First-principles data

Crystal, Space group, Functional, ΔE_mix vs. P4/mmm ScMnRh2 and P4/mmm ScMnNi2 [meV atom⁻¹], Polycrystalline Poisson's ratio ν (Hill average), Polycrystalline longitudinal sound velocity [km s⁻¹], Transverse wave speed cT in a polycrystalline solid [km s⁻¹], Debye temperature (elastic) [K]
Sc2Mn2NiRh3, "Fmmm, orthorhombic", DFT (PBEsol), 3.030, 0.323, 5.543, 2.832, 388.1